Within HSE, a neutral N interstitial in BaSr2Ca3 (space group P4/mmm) (24-atom cell) is found to have a density of states within about 0.4 eV of the Fermi level of 1.061 states/eV per atom.
B2 V1 (space group P-3m1) was studied in DFT-LDA, where its density of states within about 0.4 eV of the Fermi level equals 0.411 states/eV per atom.
The Ti_{Zr} defect in In1 Sb2 Zr1 (space group Amm2) (substituted fraction x = 1/6) was studied in GGA-PBEsol, where its density of states within about 0.4 eV of the Fermi level equals 0.388 states/eV per atom.
The Mg_{Cd} defect in As2 Cd1 Sn2 (space group R-3m) (25% Mg doping) was studied in GGA-PBEsol, where its density of states within about 0.4 eV of the Fermi level equals 0.280 states/eV per atom.
The Hf_{Mo} defect in Cr3Si-type Mo3Sn (substituted fraction x = 1/24) was studied in HSE, where its density of states within about 0.4 eV of the Fermi level equals 0.444 states/eV per atom.
Within HISS, Sn substituting for Mg in AlB2-type MgB2 (space group P6/mmm) (1 in 24) is found to have a density of states within about 0.4 eV of the Fermi level of 0.152 states/eV per atom.
Within MS0, the neutral Va_{Pd} defect (13-fold site) in Al1 Pd3 (space group P4/mbm) (32-atom host supercell) is found to have a density of states within about 0.4 eV of the Fermi level of 0.589 states/eV per atom.
Within r²SCAN, the C_{N} defect (site 1 of 2) in Hf2 N2 Zr1 (space group R3m) (substituted fraction x = 1/14) is found to have a density of states within about 0.4 eV of the Fermi level of 0.558 states/eV per atom.
Within DFT-LDA, Au substituting for Pd in YPdGe2 (space group C2/m) (1 in 8) (remark: doubtful: the cells may differ in a second way, such as a distortion that only some of them made, so their differences needn't come from the stated change) is found to have a density of states within about 0.4 eV of the Fermi level of 0.341 states/eV per atom.
Mg5Ag6Pb (space group C2/m) was studied in HSE12s, where its density of states within about 0.4 eV of the Fermi level equals 0.233 states/eV per atom.
The Hf_{Ta} defect (site 3 of 3) in Mo1 Ta5 (space group C2/m) (substituted fraction x = 1/20) was studied in GGA-PBEsol, where its density of states within about 0.4 eV of the Fermi level equals 1.104 states/eV per atom.
Cu2GeTe3 (space group Cm) was studied in DFT-LDA, where its density of states within about 0.4 eV of the Fermi level equals 0.265 states/eV per atom.